MgCdS2O8 [Amm2], N substituting for O (site 2 of 4), 12.5% N / PBE+D3 / net spin magnetic moment per cell 1 Bohr magnetons / largest atomic spin magnetic moment 0.285 Bohr magnetons
nitratine (NaNO3) [R-3c], Cd substituting for Na, 1 in 8 / TPSS / net spin magnetic moment per cell 0.997 Bohr magnetons / largest atomic spin magnetic moment 0.071 Bohr magnetons
beta-Ge3N4 [P63/m, No. 176], neutral Ge-site vacancy (V_Ge), 28-atom host supercell / r2SCAN / net spin magnetic moment per cell 4 Bohr magnetons / largest atomic spin magnetic moment 0.712 Bohr magnetons
cadmium tin fluoride (CdSnF6) [R-3, No. 148], Sb substituting for Sn (Sb_Sn), doped at 1 in 4, biaxially strained by +3% in the (0001) plane / r2SCAN / net spin magnetic moment per cell 1 Bohr magnetons / largest atomic spin magnetic moment 0.163 Bohr magnetons
willemite-II Si3N4 [I-43d, No. 220], neutral native N interstitial (N_i), 28-atom host supercell / PBEsol / net spin magnetic moment per cell 1 Bohr magnetons / largest atomic spin magnetic moment 0.321 Bohr magnetons
Cd1 Hg1 S1 Te1 [R3m, No. 160], Cu substituting for Cd (Cu_Cd), substitution level 1/7 / PBEsol (remark: doubtful) / net spin magnetic moment per cell 0.220 Bohr magnetons / largest atomic spin magnetic moment 0.040 Bohr magnetons
2H-MoS2 [P63/mmc, No. 194], neutral Mo-site vacancy (V_Mo), 24-atom host supercell / rVV10 (remark: doubtful: the moment doesn't fit the electron count, so bands are partly filled on this k-mesh) / net spin magnetic moment per cell 1.861 Bohr magnetons / largest atomic spin magnetic moment 0.208 Bohr magnetons
rhombohedral Cr2S3, Br substituting for S (Br_S), substitution level 1/18 / r2SCAN / net spin magnetic moment per cell 1 Bohr magnetons / largest atomic spin magnetic moment 3.403 Bohr magnetons
tantalum niobium vanadium oxide (Ta2NbVO10) [Pm, No. 6], N substituting for O (N_O) (site 9 of 10), 10% N doping / LAK / net spin magnetic moment per cell 1 Bohr magnetons / largest atomic spin magnetic moment 0.603 Bohr magnetons
O4 Si1 Ti1 [F-43m, No. 216], Bi substituting for Ti (Bi_Ti), substitution level 1/4 / PBEsol / net spin magnetic moment per cell 0.999 Bohr magnetons / largest atomic spin magnetic moment 0.196 Bohr magnetons
Pb3 Se4 Sn2 Te1 [I4mm, No. 107], neutral Te-on-Pb antisite (Te_Pb) (next to 2 Se and 4 Te), 30-atom host supercell / rev-vdW-DF2 (remark: doubtful: the moment doesn't fit the electron count, so bands are partly filled on this k-mesh) / net spin magnetic moment per cell 0.866 Bohr magnetons / largest atomic spin magnetic moment 0.236 Bohr magnetons
layered Li2MnO3, neutral Mn-site vacancy (V_Mn), 36-atom host supercell / PBEsol (remark: doubtful: the moment doesn't fit the electron count, so bands are partly filled on this k-mesh) / net spin magnetic moment per cell 0.727 Bohr magnetons / largest atomic spin magnetic moment 2.264 Bohr magnetons